InCl3·CH3CH(CH3)OH adduct preceding gas-phase protolysis to In(CH3CH(CH3)O)Cl2 and HCl, singlet / r2SCAN-D4//ωB97X-D3(BJ) (remark: not checked against measurements) / enthalpy relative to the separated reactants at 298 K: -101.4 kJ mol⁻¹
pre-reactive complex for the protonolysis reaction Ir(OH)3F3 + H2O → Ir(OH)4F2 + HF in the gas phase, quartet / PBE0-D3(BJ)//ωB97X-D3(BJ) (remark: not checked against measurements; strong spin-orbit coupling is left out) / enthalpy relative to the separated reactants at 298 K: -46.8 kJ mol⁻¹
the reactant complex of the gas-phase abstraction Ru(EtCp)(dmpd) + F → Ru(cyclo[C(CHCH3)CHCHCHCH])(dmpd) + HF, doublet; dmpd: 2,4-dimethylpentadienyl / r2SCAN-D4//ωB97X-D3(BJ) (remark: not checked against measurements) / enthalpy relative to the separated reactants at 298 K: -262.1 kJ mol⁻¹
intermediate of the gas-phase ligand exchange Mo(CH2CHCH2)Cp(CO)2 + GeH4 → MoHCp(CO)2 + GeH3CH2CHCH2, singlet, whose only reacting bonds are the old Mo-C and the new Mo-H / ωB97M-V//ωB97X-D3(BJ) (remark: not checked against measurements) / enthalpy relative to the separated reactants at 298 K: 75.7 kJ mol⁻¹